Compound & Theory & Remark & Result \\
\hline
amorphous In$_{14}$Se$_{86}$ & r²SCAN+rVV10 & a learned potential made the glass & mass density 4.659 g/cc; Young's modulus 17.555 GPa; average number of nearest neighbors per atom 2.547; average bond length d$_{avg}$ 2.517 angstrom; ΔE$_{form}$ -0.121 eV per atom \\
amorphous Al$_{0.67}$Y$_{0.33}$O$_x$N$_y$ (N/(N+O) = 0.28) & r²SCAN & a learned potential made the glass & static dielectric constant ε$_0$ 13.627 \\